amorphous ZrO2 between TiN(001) electrodes, Zr atom (bonded to 7 O at 2.00 to 2.48 Å; 3.0 Å into the amorphous ZrO2 from the electrode's outer plane) in a stack / PBEsol ΔSCF on r²SCAN geometries (remark: atoms' shifts narrowly missed their lab check; one small model of the interface; the stack has a lower, rebuilt form; a final state screened by an electron from the metal, up to 1 eV under the poorly screened one; the oxide's binding energies are probably too high) / Zr 3d binding-energy shift from gaseous ZrF₄ (Fermi-level reference for the solid, vacuum-level reference for the gas): -8.69 eV
orthorhombic Hf₀.₅Zr₀.₅O₂ MIM structure (W(001) electrodes, O excess of 6.0 atoms/nm²), Zr atom (bonded to 6 O at 2.02 to 2.16 Å; 3.4 Å from the defect's centre; 3.0 Å into the orthorhombic Hf0.5Zr0.5O2 from the electrode's outer plane that the polarization points towards) at Cl on O's site (1.5 Å into the orthorhombic Hf0.5Zr0.5O2 from the electrode's outer plane that the polarization points towards) in a stack / LAK ΔSCF on r²SCAN geometries (remark: atoms' shifts narrowly missed their lab check; one small model of the interface; the stack has a lower, rebuilt form; includes a wider rearrangement of the stack; a final state screened by an electron from the metal, up to 1 eV under the poorly screened one; the oxide's binding energies are probably too high) / Zr 3d binding-energy shift from gaseous ZrF₄ (Fermi-level reference for the solid, vacuum-level reference for the gas): -9.44 eV
orthorhombic Hf₀.₅Zr₀.₅O₂ slab between the (111) surfaces of two TiN electrodes, with a further 5.6 O atoms per square nanometre, Zr atom (bonded to 8 O at 2.01 to 2.54 Å; 2.7 Å into the orthorhombic Hf0.5Zr0.5O2 from the electrode's outer plane that the polarization points away from) in a stack / r²SCAN ΔSCF (remark: atoms' shifts narrowly missed their lab check; one small model of the interface; the oxide has a head-to-head domain wall; a final state screened by an electron from the metal, up to 1 eV under the poorly screened one; the oxide's binding energies are probably too high) / Zr 3d binding-energy shift from gaseous ZrF₄ (Fermi-level reference for the solid, vacuum-level reference for the gas): -9.48 eV
metal-insulator-metal structure with Pt(111) electrodes and an amorphous ZrO₂ dielectric, Zr atom (bonded to 5 O at 2.04 to 2.15 Å and 2 Pt at 2.83 to 3.41 Å; 2.5 Å into the amorphous ZrO2 from the electrode's outer plane) in a stack / r²SCAN ΔSCF (remark: atoms' shifts narrowly missed their lab check; one small model of the interface; the oxide's binding energies are probably too high) / Zr 3d binding-energy shift from gaseous ZrF₄ (Fermi-level reference for the solid, vacuum-level reference for the gas): -10.23 eV